Compound & Method & Remark & Log10 of the backward rate constant in s⁻¹ (300 °C, per site at unit coverages) \\
\hline
the reaction Al(CH3)3F* → Al(CH3)3* + F* on Mo(321) & harmonic transition-state theory on RPBE//rev-vdW-DF2 & only an estimate, as no saddle converged & 2.4 \\